* Ga₂CrAlO₆ (R3): SevenNet-l3i5 (machine-learned potential) bulk modulus 203 GPa
* Pu₄SeS₃ (Pm3̄m): MACE-MPA-0 (machine-learned potential) bulk modulus 75 GPa
* Ti₂Rh₂AsP (P4̄m2): r2SCAN meta-GGA bulk modulus 178 GPa
* TiTaAlN (P6̄m2): MACE-MPA-0 (machine-learned potential) bulk modulus 204 GPa
* Ca₄FeMn₂C₅ (C2/m): r2SCAN meta-GGA (remark: doubtful) bulk modulus 67 GPa
* K₂AgAuSe₂ (Amm2): DFT (PBEsol) bulk modulus 35 GPa
* Hf₆Co₄SiGe₅ (Cm): SevenNet-0 (machine-learned potential) bulk modulus 165 GPa
* Sn₃SiGe₂N₈ (Cm): SevenNet-l3i5+D3(BJ) (machine-learned potential) bulk modulus 203 GPa
* Au₈Cu (I4/mmm): DFT (PBEsol) bulk modulus 175 GPa
* CdSc₂In (C2/m): PET-MAD-S 1.6 (machine-learned potential) bulk modulus 66 GPa
* Li₄Si₂Se₅S (Cm): r2SCAN meta-GGA bulk modulus 33 GPa
* Sr₂NbO₄ (I4/mmm): DFT (PBEsol) bulk modulus 140 GPa
* Tl₂InTiCl₆ (R3̄): MACE-MPA-0 (machine-learned potential) bulk modulus 17 GPa
* BaPdIn (C2/m): DFT (PBEsol) bulk modulus 35 GPa
* AlGa3S4I4 (Cm): rVV10 bulk modulus 21 GPa
* SrGa₂O₄ (Fd3̄m): DFT (PBEsol) bulk modulus 146 GPa